Computed values

Ti3HfBe4Si4 [P2/m], Nb substitutional on Ti (site 3 of 3), 1 of 6 replaced by DFT-PBEsol → substitution energy 0.26 eV
W2Zr2C3 [R3m], B substitutional on C (site 2 of 3), 1 of 12 replaced by PET-MAD-S 1.6 (machine-learned potential) → substitution energy 0.32 eV
Ga5AlSb6 [P3m1], Pb substituting for Ga (site 4 of 5), 1 in 15 by DFT-r2SCAN (remark: doubtful) → substitution energy 1.20 eV
Ta2NbN3 [R32], Zr substituting for Ta, 1 in 8 by DFT (LDA) (remark: doubtful) → substitution energy -0.29 eV